According to r2SCAN, AgAl5Se8 [#111] has a heat of formation of -0.92 eV/atom.
At the r2SCAN level, purple gold (Al2Au) shows a heat of formation of -0.48 eV/atom. In experiments on it, the formation enthalpy is -30.2 kcal/mol, or -0.437 eV/atom (298 K).